Calculated properties

With PBEsol, we obtain for Co2Pd in P-3m1, #164 (uniaxial strain ∥ [0001]: -0.75%) an average DOS within approximately ±0.2 eV of the Fermi level of 0.885 states/eV per atom, an average Fermi velocity of 3.646 10⁵ m/s, a spin polarisation of the electronic states near the Fermi level of -62.94 % and a highest spin moment of any atom of 1.789 μ_B.